Simulation summary

Crystal & System & Method & Remark & Electron affinity χ [eV] \\
\hline
Bi$_3$AsSe$_6$ & two-dimensional crystal & PW91+SOC & doubtful & 5.4 \\
GeSb2Se4 & sheet, -0.75% biaxial strain in its plane & rev-vdW-DF2 & doubtful & 4.8 \\
Bi$_2$Sc$_2$SeS$_3$Te$_2$ & two-dimensional crystal & PBE & - & 5.1 \\
ScSbSe$_2$Te & two-dimensional crystal & HSE06 & doubtful & 4.6 \\
MgCdI$_4$ & two-dimensional crystal & r2SCAN & - & 3.9 \\
WSSe & two-dimensional crystal, +1.2% biaxial strain in its plane & HSE06@PBE & doubtful & 3.8 \\
WMoS$_4$ & two-dimensional crystal & r2SCAN & - & 4.2 \\
GeBiSbTe4 & 2D sheet, -2% in-plane uniaxial strain perpendicular to the shortest lattice vector & PBE & doubtful & 4.8 \\
SnSSe & two-dimensional crystal & PBEsol & - & 5.2 \\
HgPSeS$_2$ & two-dimensional crystal & HSE06@PBE & - & 3.8 \\
GeSnSe$_4$ & two-dimensional crystal, +1.6% biaxial strain in its plane & PBE & - & 5.6 \\
ZrS$_2$ & two-dimensional crystal & PBE & - & 5.3 \\